Simulation summary

rev-vdW-DF2 run on ordered W0.5Mo0.5Se2 (Cc) finished: E_form = -0.62 eV/atom
MACE-MPA-0 (machine-learned potential) run on AlAgSSe (Cc), +0.75% biaxial strain in the (010) plane finished: energy relative to the unstrained structure = 0.658 meV atom⁻¹, average of the two in-plane principal stresses (tension taken as positive) = 0.595 GPa
DFT-PBEsol run on B20 CoGe (P213) finished: ρ = 9.166 g/cm³, ⟨d_NN⟩ = 2.361 Å, length of lattice vector a = 4.568 Å, minimum distance from Co to any other atom = 2.361 Å [experiment: a = 4.637 Å (FeSi type (B20)); CoGe (Ni3Sn4 type, C2/m): density 8.24 g/cm³ (pycnometric)]
DFT-PBE run on Al2Sc3YN6 (C2), +1% biaxial strain in the (001) plane finished: length of lattice vector a = 5.589 Å, lattice constant b = 9.478 Å, lattice parameter c = 5.515 Å, ρ = 4.414 g/cm³, ⟨d_NN⟩ = 2.146 Å, smallest first-neighbour distance of nitrogen = 2.053 Å